DFT results

Within PBEsol on HSE06 geometries, a pair made of an oxygen monovacancy and hydrogen at an interstitial site in hexagonal La2O3 [P-3m1] (charge -3, spin 1, on the O site with 4 La at a mean 2.39 Å, about C3v symmetry, nucleus: La with 6 O at 2.41 to 2.87 Å, 3.71 Å from the atom with the most spin) (remark: hardly checked against measurements for such a metal; not fully relaxed; the orbital term is left out, and may be large; the isotropic part lacks core polarization) is found to have an isotropic hyperfine constant a_iso of ¹³⁹La of -49.5 MHz and an axial component T of the ¹³⁹La A-tensor (A∥ = a_iso + 2T) of 0.32 MHz.